Computed values

Crystal, Space group, Case, Theory, Remark, Result
ZrAg5, #12, "(100) surface plane, film 13.1 angstroms in thickness", PBEsol, -, work function 4.51 eV
RbInP, #12, "neutral indium monovacancy (VIn), supercell size: 36 atoms", HSE06, "doubtful: the moment doesn't fit the electron count, so bands are partly filled on this k-mesh", net spin moment of the cell 0.502 μB; largest spin moment on one atom 0.154 μB